compound  system  theory  e²Qq/h (¹⁴N) [MHz]  Voronoi spin population of the atom [electrons]
w-aluminum nitride  nearest-neighbor Mg_Al–V_N pair, charge +1, spin 1/2, about Cs symmetry, nucleus: N with 4 Al at 1.85 to 1.91 Å, 1.85 Å from the atom with the most spin, mean of 2 alike  r²SCAN on HSE06 geometries  0.47  0.033